Computed values

We ran HSE06 on r2SCAN geometries on a Ga atom (bonded to 5 O; 3.49 Å from the defect) at interstitial H (charge -1; as a hydroxyl; nearest metals In at 2.6 Å, In at 2.8 Å, In at 2.8 Å, In at 2.8 Å and Ga at 2.8 Å) in a-In-Ga-O (cation ratio In:Ga = 2:1) (remark: such values missed their lab check; a learned potential made the glass; metals trap two of the electrons, and in HSE06 such forms are almost never as stable as charge +1; includes a lasting rearrangement of the glass) and found that its gallium-71 quadrupolar coupling C_Q is -23.2 MHz.

When In on a lattice site neighboring C on a lattice site in diamond-cubic Ge in Fd-3m, cubic (at the measured lattice, charge -1, atom: C with 3 Ge at 2.05 to 2.06 Å and 1 In at 2.27 Å, part of the defect) is calculated with PBEsol ΔSCF on r2SCAN geometries (remark: such values missed their lab check; one k-point can split like atoms by about 0.3 eV; less sure, as charge may have moved towards the hole), the ΔEB(C 1s) relative to C_Ge (q = 0) is -0.65 eV.

When the reaction IrCp(CO)2* → Ir(cyclo[CCHCHCHCH])(CO)2* + H* on Ir(100) is calculated with harmonic transition-state theory on RPBE//rev-vdW-DF2 (remark: it probably has a faster way to split), the log10 of the reactive sticking coefficient at 300 °C is 0.0.

We ran HSE on H-decorated O vacancy near the interface of amorphous ZrO2 on amorphous Al2O3 (depth in a-ZrO2 = 5.4 Å, relative to interface 1) (remark: one site in one model; includes a wider rearrangement of the stack; its depth differs with its charge; not checked against measurements) and found that its hydrogen binding energy (positive when bound, relative to the free atom) for a charge-conserving reaction at q = 0 is 2.94 eV and its Eb(H) at EF = EC of a-ZrO2 (vs. free H atom, Eb > 0 means bound) is 3.73 eV.

We ran rev-vdW-DF2 on the reaction HCOOH* → HCO* + OH* on Mo(321) precovered with 2.4 (Cp) per nm² (slab cell with a surface area of 1.67 nm²) (remark: the layer has a lower arrangement that the search missed) and found that its stretched C-O bond length in the TS geometry (bond breaking) is 1.87 Å, its magnitude of the imaginary vibrational wavenumber at the saddle point, slab kept rigid is 326 cm⁻¹, its transition-state net Bader charge of the adsorbate is -1.21 e and its ZPE(TS) − ZPE(reactant state) is -0.04 eV.

When Si-H cleavage, SiH(GeH3)2-H cluster for SiGe, OH⁻ with N(CH3)4⁺, aqueous (reactants plus 3 explicit H2O, preformed etchant complex conc. 1 M, associative mechanism) is calculated with ωB97M-V/C-PCM//B3LYP-D4 (remark: this method missed its lab check; rough, as its top isn't a saddle), the overall free-energy barrier ΔG‡ (25 °C, largest climb from the reactants or any earlier minimum) is 56.9 kJ/mol and the common logarithm of the transition-state theory (TST) rate per bond per second with 1 molar pre-associated etchant at 25 °C is 2.8.

When dangling bond on a silicon atom with two Si and one O nearest neighbors, in the vicinity of the HfO2/Si(001) interface (0.6 Å into the Si from interface 2, the lower (001) face of Si against HfO2, total charge 0, reaction: Si• + H2O → Si-OH + H) is calculated with LC-ωPBE (remark: one path at one site in one model; the released atom ends up bonded, not free; an end point may not be fully relaxed; more than one step, with one saddle converged; not checked against measurements), the ETS − E(DB⁰) − E(H2O, gas) is 0.89 eV.

We ran HSE06 on r2SCAN geometries on an In atom (bonded to 5 O; 3.74 Å from the defect) at an O vacancy holding two H (charge 0; as two H on metals; the missing O was bonded to 1 In and 2 Zn; nearest metals Zn at 2.0 Å, In at 2.1 Å, Zn at 2.3 Å, In at 3.4 Å and In at 3.4 Å) in amorphous In-Zn oxide (In:Zn = 2:1) (remark: such values missed their lab check, which had only other elements; a learned potential made the glass) and found that its C_Q (e²qQ/h) of ¹¹⁵In is -266 MHz.